DFT results

bare MgO(100), ordered monolayer of the thiol C6H6S (R-SH → RS* + H*, R = phenyl, H* on a surface anion), 3.25 molecules per nm², 2 per cell / rev-vdW-DF2 (remark: protons moved, so the layer isn't quite the equation's product) / number of adsorbate–surface bonds averaged over the molecules 1 per molecule / mean bond length between adsorbate S and surface Mg 2.88 Å
OH/4H-SiC(0001) (1 OH on every top-layer Si), C atom (bonded to 3 H and N; one of 8 alike) of intact adsorbed Zr(NMe2)4, surface coverage 1.02 nm⁻² / PBEsol ΔSCF on r2SCAN+rVV10 geometries (remark: its lab check passed, but had no case like this; an idealized termination; at best metastable, as a reacted form is lower) / C 1s BE (vs. E_vac of the adsorbate-free surface, one-point calibration to experiment) 290.25 eV / C 1s chemical shift referenced to the substrate's own C 1s line 2.38 eV
RhH(CO)4(ads) → Rh(CO)4(ads) + H(ads) on Rh(111) at an O precoverage of 7.9 nm⁻², in-plane cell area 1.01 nm² / harmonic transition-state theory on rev-vdW-DF2 (remark: this method missed its lab check on clean surfaces' barriers; a ligand is bound by another atom than usual; the layer rearranges into a higher form than its reference, and a lower one may exist; an adsorbed state may be short-lived; it may split as it lands; the search may have missed a lower arrangement of the layer; the saddle is mainly another motion than the bond's breaking; may be too fast, as any rise to the separated fragments isn't counted) / log10 of the forward rate constant in s⁻¹ at 200 °C 12.8 / log10 of the forward rate constant in s⁻¹ at 300 °C 13.1 / log10 of the forward rate constant in s⁻¹ at 400 °C 13.1
tin dioxide in P4_2/mnm, no. 136, mode I cleavage on (101), tetragonal rutile structure, split between adjacent oxygen planes spaced 1.03 Å apart / PBEsol on rescaled r2SCAN geometries (remark: not checked against measurements) / ideal work of separation to form two surfaces relaxed with (1×1) periodicity 3.14 J/m² / unrelaxed cleavage energy (total for both faces) 3.88 J/m² / critical stress σc for rigid cleavage, estimated at the r²SCAN peak-stress opening 33.1 GPa
otherwise H-terminated Si(110), reaction F* + H* → HF(g) (recombinative desorption) at two top atoms that face each other across a trough (Si-F and Ge-H), A = 1.25 nm² per surface cell / r2SCAN+rVV10 / ZPE contribution to the reaction energy, taken to the separated products -0.03 eV
initially clean Ru(0001) surface with O at a coverage of 11.9 × 10¹⁴ cm⁻², recoil ejection of O from the surface, O knocked outward at 0° to the surface normal, no atom higher, 3 O-Ru bonds to the substrate, 0.76 nm² supercell at 0 K / r2SCAN molecular dynamics (remark: this method missed its lab check on differences between elements' cohesive energies; from the kinematics of one elastic head-on hit from behind, so not a sputtering threshold) / minimum He ion energy needed to transfer the threshold recoil energy 8.19 eV / minimum Ne ion energy needed to transfer the threshold recoil energy 5.32 eV / minimum Ar ion energy needed to transfer the threshold recoil energy 6.42 eV / minimum Kr ion energy needed to transfer the threshold recoil energy 9.74 eV / minimum Xe ion energy needed to transfer the threshold recoil energy 13.5 eV / critical electron-beam energy for recoil ejection 36.9 keV
SiO2/Si0.5Ge0.5(001) strained to Si, Si dangling bond (backed by two Si and one Ge, a centre of the Pb family) with N in place of the Si near the interface, Si0.5Ge0.5 side of interface 1, d = 0.9 Å / HISS (remark: one site in one model; shallow levels aren't counted) / q (E_VBM ≤ EF ≤ E_CBM, Si0.5Ge0.5) 0.00 e
reaction 3 Mo(PF3)6(g) + SiH3N(CH3)2(g) → Mo3Si(s) + 18 PF3(g) + CH3NCH2(g) + 2 H2(g) / r2SCAN+rVV10//rev-vdW-DF2 (remark: this method missed its lab check, putting depositions too far uphill) / ΔG at 200 °C with each gas at 1 bar -1.51 eV
stack of two α-In2Se3-type In2S3 quintuple layers in the AcBbA BcCaB configuration with their tetrahedrally coordinated sides toward the van der Waals gap, under a normal load of 1 GPa, stacking sequence read from the bottom, uppercase = anion / HSE06 on r2SCAN+rVV10 geometries (remark: not checked against measurements; a layer's own planes slip at some shifts, so it may keep its form only by symmetry) / top of the valence band at 0.25 of the distance from Γ to M referred to the vacuum level above -7.733 eV / fraction of the VBM probability density in layer 1 from the bottom 100 % / fraction of the VBM probability density in layer 2 from the bottom 0.00 % / vacuum-aligned CBM at the Gamma point (top-side vacuum reference) -5.887 eV / wavefunction weight on layer 1 from the bottom at the conduction band edge Ec 47 % / wavefunction weight on layer 2 from the bottom at the conduction band edge Ec 53 %
HCOOH(ads) → COOH(ads) + H(ads) on Mo(321) at a F precoverage of 10.8 nm⁻², in-plane cell area 1.11 nm² / RPBE//rev-vdW-DF2 / TS energy shift, covered minus clean surface, gas-referenced 1.74 eV
AlN(0001) with OH (θ = 3/4) and H2O (θ = 1/4) coadsorbed on separate top-layer Al atoms, Br atom (no bond to the surface; accepting 3 H bonds from O) of reacted HBr (split into Br (with no bond to the surface) and H (on O)), surface coverage 1.00 nm⁻² / HSE06 ΔSCF on r2SCAN+rVV10 geometries (remark: its lab check passed, but had no case like this; the slab has an unscreened polarization field; the surface is metastable, as it has a lower form; the slab's own field lowers the top's lines by roughly 0.55 eV against the substrate's; other products may be lower) / Br 3d5/2 BE (vs. E_vac of the adsorbate-free surface, one-point calibration to experiment) 72.68 eV
ordered Ga0.25Al0.75P in P-43m, no. 215, manganese atom occupying an aluminum lattice site, ordered phase of the alloy / r2SCAN with HSE06 band edges (remark: less sure for a partly filled d or f shell; this method missed its lab check) / (+/0) donor level above the valence band 0.44 eV / (+/0) donor level below the conduction band 1.86 eV / (0/-) acceptor level above the valence band 0.81 eV / (0/-) acceptor level below the conduction band 1.49 eV
Si–O scission in Si(OH)3-OH by H3PO4(aq), without additional explicit water molecules, etchant 1 mol L⁻¹, associative route / ωB97M-V/SMD//B3LYP-D4 (remark: this method missed its lab check) / gas-phase electronic contribution to ΔG‡ at 25 °C -24.6 kJ mol⁻¹ / continuum solvation contribution to the Gibbs energy of activation at 25 °C 34.3 kJ mol⁻¹ / zero-point component ΔE_ZPE of the Gibbs activation energy at 25 °C 1.0 kJ mol⁻¹ / thermal enthalpy component of the free energy barrier at 25 °C -1.3 kJ mol⁻¹ / −TΔ‡S (25 °C) 50.7 kJ mol⁻¹
diffusion of the interstitial Cu in bulk rock-salt ZrN / RPBE (remark: not checked against measurements) / energy barrier for migration 0.70 eV
amorphous 2:1:2 indium-gallium-zinc oxide, O atom (bonded to 2 In and 2 Zn at 2.04 to 2.13 Å), quenched structure 5, no defects / r²SCAN (remark: such values missed their lab check; a learned potential made the glass) / C_Q (e²qQ/h) of ¹⁷O -2.41 MHz / asymmetry parameter η of the electric field gradient tensor 0.45
amorphous 3:1:1 indium-gallium-zinc oxide, In atom (bonded to 6 O; 3.68 Å from the defect) at an O vacancy (charge 0; the missing O was bonded to 2 In and 2 Zn; nearest metals Zn at 1.4 Å, Zn at 1.5 Å, In at 2.4 Å, In at 2.6 Å and Zn at 3.6 Å) / r²SCAN (remark: such values missed their lab check, which had only other elements; a learned potential made the glass) / quadrupole coupling constant C_Q of ¹¹⁵In 171 MHz / asymmetry parameter η of the electric field gradient tensor 0.58
the reaction AlH2(CH3)* → AlH(CH3)* + H* on Al-terminated D023-ZrAl3(110) / optB88-vdW//rev-vdW-DF2 (remark: this method puts whole depositions too far uphill) / ΔE_rxn (species adsorbed separately) 0.22 eV
bare Cu(111) slab, C atom (bonded to 3 H and C) of intact adsorbed (1,3-cyclohexadiene)(methylcyclopentadienyl)iridium, surface coverage 0.67 nm⁻² / RPBE ΔSCF on r2SCAN+rVV10 geometries (remark: not checked against measurements; partly dissociated, with a bond stretched by over 18%) / core-level C 1s binding-energy shift (relative to C bonded to 3 H and C in gaseous Ir(MeCp)(chd), after adding the adsorbate-free surface's work function) -1.16 eV
amorphous Ga-Zn oxide (Ga:Zn = 5:1), O atom (neighbours Ga at 1.81 Å (which has 3 O), Ga at 1.88 Å (4 O), Ga at 1.97 Å (5 O); 1.96 Å from the defect) at an O vacancy with one H 2.3 Å away (charge 0; as H on metal; the missing O was bonded to 3 Ga; the metals nearest to the vacant site are Ga at 1.6 Å, Ga at 1.7 Å, Ga at 1.9 Å, Zn at 3.2 Å and Ga at 3.3 Å) / HSE06 on r2SCAN geometries (remark: not checked against measurements; a learned potential made the glass; this form is never the stable one in HSE06) / A_iso(¹⁷O) -38.9 MHz / principal ¹⁷O hyperfine coupling constant of smallest magnitude -22.5 MHz / ¹⁷O hyperfine tensor eigenvalue of second-largest magnitude -23.0 MHz / largest-magnitude principal component of the oxygen-17 hyperfine interaction -71.2 MHz
alpha-alumina, hydrogen-hafnium pair (H_i–Hf_Al), spin magnetic moments of 1 and 0 μB in charge states +1 and 0, respectively / DD-r2SCAN (remark: one charge is never the lowest (negative U); such barriers missed their lab check, and real ones can be far lower) / Marcus activation energy for electron capture by the defect in charge state +1 2.18 eV / classical hole-capture energy barrier from the crossing of the configuration-coordinate curves, initial charge 0 0.94 eV / Marcus barrier for hole capture in charge state 0 0.73 eV
Si(111) with a full monolayer of atomic H in atop positions, ordered monolayer of the alkene C8H3F5 (Si-H* + R-CH=CH2 → Si-CH2CH2R*, R = pentafluorophenyl), 1-molecule cell, 2.61 molecules/nm² / r2SCAN+rVV10 on rev-vdW-DF2 geometries (remark: this kind of calculation missed its lab check; such changes were mostly too negative) / ΔΦ (vacuum level shift, no band bending) 0.86 eV
gas-phase reaction SiCl(CH3)3 + Si(NH2)(OSiH3)3 → Si(CH3)3(NH2) + SiCl(OSiH3)3, second reactant: a molecular model of an amino group on oxide; surface modeled: silicon oxynitride / ωB97X-D3(BJ) / molar reaction entropy ΔrS at T = 298 K and p = 1 bar 9.6 J/(mol K)
amorphous 1:4:1 indium-gallium-zinc oxide, O atom (bonded to 2 In and 1 Ga at 1.89 to 2.12 Å), quenched structure 3, no defects / HSE06 on r2SCAN geometries (remark: such values missed their lab check; a learned potential made the glass) / C_Q (e²qQ/h) of ¹⁷O 4.92 MHz
a single Al adatom at a close-packed step of Ta(110) / GGA-PBEsol / relative energy of the lower-edge step site (terrace = 0) -0.891 eV
vanadium nitride in P-6m2, no. 187, indium atom occupying a nitrogen lattice site, Δμi ≤ 0 and vacancy E_f ≥ 0 as the only bounds on the rich limits, no limits from other compounds / optB86b-vdW on r2SCAN geometries (remark: not checked against measurements; a structure wasn't relaxed in its final electronic state) / defect formation energy of dissolved In, V-rich chemical potentials, bulk In reference 10.52 eV / defect formation energy of dissolved In, N-rich chemical potentials, bulk In reference 13.26 eV
O vacancy near the amorphous Al2O3/β-Ga2O3(-201) interface, 3.4 Å into the amorphous Al2O3 from interface 1, at a site bonded to 3 Al, Fermi level at the VBM of β-Ga2O3, against O2 molecules / r²SCAN (remark: one site in one model; a lower structure may be missing; not checked against measurements) / E_f (q = +2) -0.30 eV
adsorbate-free Ti(0001) surface, ordered monolayer of the carboxylic acid C5H10O2 (R-COOH → RCOO* + ½ H2, R = butyl), 2-molecule cell, 3.85 molecules/nm² / r2SCAN+rVV10 on rev-vdW-DF2 geometries (remark: not checked against measurements; r2SCAN+rVV10's magnetism here may be an artefact) / work function of the bare surface 4.62 eV
V_O–NH complex near the o-HfO2(100)/a-SiO2 interface, in o-HfO2, 0.7 Å away from interface 1 / HSE (remark: one site in one model; the passivant doesn't stay bonded at the defect; its depth differs with its charge; this method missed its lab check) / (+4/+2) charge transition level above the VBM of orthorhombic HfO2 2.09 eV / (+2/0) charge transition level above the VBM of orthorhombic HfO2 2.40 eV
clean β-Ga2O3(010) surface, O atom (in O2; bonded to O, and to Ga of the surface; accepting an H bond from O; one of 2 alike) of reacted H2O2 (split into O2 (on Ga) and 2 × H (on O)), surface coverage 0.73 nm⁻² / r2SCAN on r2SCAN+rVV10 geometries (remark: the surface is metastable, as it has a lower form; other products may be lower) / O Bader charge (ground state) -0.65 e
amorphous HfO2 on amorphous In2O3, O atom (bonded to 1 Hf at 2.06 Å and 2 In at 2.08 to 2.12 Å; 2.6 Å from the defect's centre; 0.5 Å into the amorphous HfO2 from the interface) at an O vacancy with added F (charge +1; 2.3 Å into the amorphous HfO2 from the interface) in a stack / HSE06 ΔSCF (remark: atoms' shifts narrowly missed their lab check; one small model of the interface; includes this model's interface dipole) / ΔBE(O 1s) vs. the interior mean of defect-free amorphous In2O3 0.64 eV
a bilayer of PtSSe (Se-Pt-S from the bottom) on SnS2 sliding from AbC AbC to AbC BcA stacking, sites lettered from the bottom, anions in capitals, strained to a common lattice / rev-vdW-DF2 (remark: not checked against measurements) / in-plane lattice constant 3.651 Å / change in the potential step ΔV = V(vacuum above) − V(vacuum below) 81.9 mV / magnitude of ΔP_2D/2 on switching (out-of-plane dipole per unit area) 0.362 pC/m
amorphous 5:1:3 indium-gallium-zinc oxide, O atom (bonded to 2 In and 1 Ga; to 3 In and 1 Ga without the defect; 3.85 Å from the defect) at interstitial H (charge +1; as a hydroxyl; nearest metals In at 2.5 Å, Ga at 2.5 Å, Zn at 2.9 Å, In at 2.9 Å and In at 3.1 Å) / LAK on r2SCAN geometries (remark: such values missed their lab check; a learned potential made the glass; includes a lasting rearrangement of the glass) / C_Q (e²qQ/h) of ¹⁷O 3.36 MHz